Simulation summary

We ran TM on Be3 Mg1 Se1 Te3 (space group R3m) and found that its me* is 0.39 m_e. When Ag1 F6 K1 Pt1 (space group P312) is calculated with GGA-PBEsol (remark: doubtful), the me* is 5.11 m_e. We ran LDA on ordered Mg₀.₅Cd₀.₅GeP₂ (space group I4̄) (remark: doubtful) and found that its me* is 0.23 m_e. When BeCdZn2Te4 (space group R3m) is calculated with HSE06, the me* is 0.14 m_e.